Simulation summary

[scalar-relativistic r2SCAN] single gas-phase pair of neutral Ti and Ba atoms, lowest electronic state found: gap from the lowest to the next electron configuration found with the atoms 2 Å apart = 0.07 eV, gap from the lowest to the next electron configuration found with the atoms 2.2 Å apart = 0.12 eV, gap from the lowest to the next electron configuration found with the atoms 2.4 Å apart = 0.26 eV, gap from the lowest to the next electron configuration found with the atoms 2.6 Å apart = 0.34 eV